Crystal, Space group, System, Theory, Remark, Result
gaseous Ga(NH2)3, -, name: triamidogallium, r2SCAN-D4//ωB97X-D3(BJ), not checked against measurements, adiabatic ionization energy 8.46 eV
amorphous oxide with a metal composition of In:Ga:Zn = 1:2:1, -, "Ga atom (neighbours O at 1.86, 1.97 and 1.99 Å; nearest metal Zn at 3.16 Å; 1.67 Å from the defect) with the most spin in its sphere at an O vacancy (charge +1; the missing O was bonded to 3 Ga; nearest metals Ga at 1.7 Å, Ga at 2.7 Å, Ga at 3.2 Å, Zn at 3.3 Å and Zn at 3.4 Å)", LAK on r2SCAN geometries, a learned potential made the glass; this form is never the stable one in HSE06, s-projected atomic spin population (PAW sphere) 0.195 electrons; p-projected spin density integrated over the atomic PAW sphere 0.108 electrons; l = 2 spin population in the atom's PAW augmentation sphere 0.000 electrons
clean Ru(0001), -, "reaction CCTBA → Co2(CO)5(C6H10)* + CO* (CCTBA = dicobalt hexacarbonyl tert-butylacetylene), lateral cell area: 1.01 nm²", RPBE//r2SCAN+rVV10, r2SCAN+rVV10 missed its lab check on barriers; a lower path may exist; the adsorbed molecule has a nearly broken bond, activation energy from the adsorbed state 0.32 eV
amorphous InGaZnO4 of low density (5.53 g/cm³), -, "O atom (bonded to 2 Ga and 1 Zn; 2.72 Å from the defect) at an O vacancy (charge 0; the missing O was bonded to 1 In, 2 Ga and 1 Zn; nearest metals Ga at 1.7 Å, Zn at 1.8 Å, In at 2.4 Å, Ga at 2.5 Å and Ga at 3.4 Å)", LAK on r2SCAN geometries, such values missed their lab check; a learned potential made the glass, ¹⁷O NMR quadrupolar coupling parameter C_Q 5.43 MHz
"splitting of surface-bound MoBr into surface-bound Mo and Br on (112)-oriented, Si-terminated tetragonal MoSi2 predosed with oxygen to a surface density of 12.1 atoms/nm²", -, simulation cell of 1.24 nm² in the surface plane, rev-vdW-DF2, "the layer has a lower arrangement that the search missed; the surface itself rearranges; the layer rearranges into a higher form than its reference, and a lower one may exist; may include a further rebuilding of the surface", "Mo–Br distance in the transition state, breaking bond 2.63 angstrom; transition-state imaginary-mode wavenumber with immobile slab atoms, sign dropped 33 cm⁻¹; Bader charge on the adsorbate in the transition state (net) 0.44 e; ZPE(TS) − ZPE(reactant state) -0.01 eV"
alpha-quartz SiO2, "P3221, No. 154", "Pd atom occupying a Si lattice site, spin magnetic moments of 2 and 1 μB in charge states 0 and -1, respectively, metastable in charge state 0", r2SCAN, a lower state was found; such energies were too low in their lab check, "photon energy of vertical emission on electron capture at charge 0, if radiative 3.39 eV; vertical defect-to-conduction-band transition energy, initial charge -1 5.27 eV; vertical emission energy for radiative capture of a hole by the defect in charge state -1 1.34 eV; vertical absorption energy for exciting a valence band electron to the defect at charge 0 3.22 eV"
the second transition state in the aqueous cleavage of the Ge-Si bond of GeH(GeH3)2-SiH3 (a cluster model of SiGe) by water, -, "3 further explicit waters, in pure water, direct path with no adduct; at this point: 2 H transfers", B3LYP-D4/C-PCM, -, Ge–Si(leaving group) distance 4.800 angstrom; imaginary frequency magnitude 804 cm⁻¹
rutile TiO2/ZrO2 (101) superlattice, -, "Pc phase at zero stress, repeating sequence of 1 and 1 cation layers, referred to the undistorted rutile axes", r2SCAN+rVV10, "not checked against measurements; the cell is polar, so this may be a frozen ferroelectric's response; undoped rutile TiO2 comes out much too soft", ionic polarisation using formal charges 15.3 μC cm⁻²